{"formula": "Ba3As2P", "sg": "P-62m", "xc": "r2SCAN+rVV10 and r2SCAN", "largest longitudinal e [C/m²]": 0.05, "largest longitudinal d [pC/N]": 1.5, "largest shear d [pC/N]": 3.1, "size of hydrostatic d [pC/N]": 0.0, "largest longitudinal g [mV m/N]": 16.2, "largest thickness coupling k2 [%]": 0.0}
{"formula": "Al2Cr3CuSe8", "sg": "R3m, No. 160", "xc": "r2SCAN and PBEsol+U", "largest longitudinal e [C/m²]": 0.10, "largest longitudinal d [pC/N]": 1.2, "largest shear d [pC/N]": 2.1, "size of hydrostatic d [pC/N]": 0.2, "largest longitudinal g [mV m/N]": 9.0, "largest thickness coupling k2 [%]": 0.0}